| Formula | System | Theory | Remark | Bader partial charge on the gallium atom [e] | Total ligand charge from Bader analysis [e] | Distance the Ga atom is displaced outwards [angstrom] | Minimum Ga-surface bond length [angstrom] | Residual coordination number of the Ga atom to the surface |
|---|---|---|---|---|---|---|---|---|
| GaF3 (01-12) with one GaF3 unit added | added Ga atom (originally bonded to 6 F) carrying 1 OCH3 (the surface has 1 F fewer), simulation cell with a 2.01 nm² cross-section parallel to the surface | r²SCAN+rVV10 | a state may be metastable | 2.14 | -0.57 | -0.01 | 1.91 | 4 |